AlNi2La (R-3m) by r2SCAN meta-GGA => lanthanum 5d occupation number per atom 2.2, La 5d-band center vs. E_F (occupied states) -2.40 eV, lanthanum 4f occupation number per atom 0.2, La 4f-band center vs. E_F (occupied states) -1.75 eV, nickel 3d occupation number per atom 8.9, Ni 3d-band center vs. E_F (occupied states) -1.95 eV